Crystal  Symmetry  System  Functional  Substitution energy [eV]
F2 Mn1 S2 Sr2  P-4m2  In_{Mn}, substituted fraction x = 1/4  r2SCAN+rVV10  2.0